| Formula | Space group | Functional | Average electron effective mass [m_0] |
|---|---|---|---|
| Mg2BiSbO6 | R-3 | DFT (r2SCAN) | 0.39 |